{"formula": "CrZrN2", "sg": "C2/m", "case": "spins up-up-down", "xc": "SOGGA", "calculated Eg [eV]": 0.00}
{"formula": "TiCr3C2N2", "sg": "C2/m, #12", "case": "lattice parameters set to HfCr3C2N2 values", "xc": "r2SCAN+rVV10", "calculated Eg [eV]": 0.00}
{"formula": "CaCdZnSi2", "sg": "I-4m2", "xc": "DFT (PBEsol)", "calculated Eg [eV]": 0.00}
{"formula": "PdSnTeSe3", "sg": "P21, #4", "case": "uniaxial [010] strain of -1%", "xc": "hybrid DFT (HSE06)", "calculated Eg [eV]": 0.57}